Computed values

At the r²SCAN+rVV10 level, Na2S3Ti [C2/m, No. 12] shows a total magnetic moment per atom of 0.00 μ_B/atom.
According to r2SCAN, BIr6Mo2 [P-3m1, No. 164] has a total magnetic moment per atom of 0.00 μ_B/atom.
At the r2SCAN level, MgRu2Y3 [P4/mmm, No. 123] shows a total magnetic moment per atom of 0.00 μ_B/atom.
At the r2SCAN level, potassium orthosilicate [P2_1/c, No. 14] shows a total magnetic moment per atom of 0.00 μ_B/atom.
According to r2SCAN, AlAu2CsGa [P4/nmm, No. 129] has a total magnetic moment per atom of 0.00 μ_B/atom.
At the r2SCAN level, Ca2O4Sr [I4/mmm, No. 139] shows a total magnetic moment per atom of 0.00 μ_B/atom.
According to r²SCAN+rVV10, CsTiI3 [I4/mcm] has a total magnetic moment per atom of 0.00 μ_B/atom.
At the r2SCAN level, Li2Mg2PSr [Cmcm, No. 63] shows a total magnetic moment per atom of 0.00 μ_B/atom.
According to r2SCAN, BrN3Rb2 [R-3m, No. 166] has a total magnetic moment per atom of 0.00 μ_B/atom.
According to r2SCAN, PbGe2 [I41/amd] has a total magnetic moment per atom of 0.00 μ_B/atom.
According to r²SCAN+rVV10, Br2LaO [C2/m, No. 12] has a total magnetic moment per atom of 0.00 μ_B/atom.
At the r²SCAN+rVV10 level, CaAl2Te4 [R-3m] shows a total magnetic moment per atom of 0.00 μ_B/atom.
At the r2SCAN level, LiNa2Sn3 [I4_1/amd, No. 141] shows a total magnetic moment per atom of 0.00 μ_B/atom.
According to PBEsol, Na5Sb2H [P4mm] has a total magnetic moment per atom of 0.00 μ_B/atom.
At the r2SCAN level, CLa2Ru [R-3m, No. 166] shows a total magnetic moment per atom of 0.17 μ_B/atom.
At the r²SCAN+rVV10 level, La2PSe [R-3m, No. 166] shows a total magnetic moment per atom of 0.00 μ_B/atom.
According to PBEsol, LiMgIn [P63/mmc] has a total magnetic moment per atom of 0.00 μ_B/atom.
At the r2SCAN level, titanium monohydride [P6_3/mmc, No. 194] (remark: the magnetic order is undecided) shows a total magnetic moment per atom of 0.26 μ_B/atom.
According to r2SCAN, BaO8Tl4V2 [I422, No. 97] has a total magnetic moment per atom of 0.00 μ_B/atom.
According to HSE06, AlBiO6W [P312, No. 149] has a total magnetic moment per atom of 0.00 μ_B/atom.
At the rev-vdW-DF2 level, bismuth pentafluoride [I4/m, No. 87] shows a total magnetic moment per atom of 0.00 μ_B/atom.
According to r2SCAN, Na4RbSbSn [R3m, No. 160] has a total magnetic moment per atom of 0.00 μ_B/atom.
At the r2SCAN level, Al4Li3W [Im-3m, No. 229] shows a total magnetic moment per atom of 0.00 μ_B/atom.
At the r2SCAN level, BC [F-43m] shows a total magnetic moment per atom of 0.00 μ_B/atom.
At the r2SCAN level, Ge2Li2S5 [Cmc2_1, No. 36] shows a total magnetic moment per atom of 0.00 μ_B/atom.
At the PBE level, CuScTe2 [P63mc] shows a total magnetic moment per atom of 0.00 μ_B/atom.
According to r2SCAN, elpasolite ErF6NaRb2 (remark: 4f moments left out) has a total magnetic moment per atom of 0.00 μ_B/atom.
According to r2SCAN, B2NTi2 [P6_3/mmc, No. 194] has a total magnetic moment per atom of 0.00 μ_B/atom.
According to r²SCAN+D4, AlCdCl4 [R-3, No. 148] has a total magnetic moment per atom of 0.00 μ_B/atom.
According to r2SCAN, tin monosulfide [P6_3/mmc, No. 194] has a total magnetic moment per atom of 0.00 μ_B/atom.
According to r2SCAN, ordered TiGe0.5Si1.5 [Amm2, No. 38] has a total magnetic moment per atom of 0.00 μ_B/atom.
According to r2SCAN, ScTe2Y [R-3m, No. 166] has a total magnetic moment per atom of 0.00 μ_B/atom.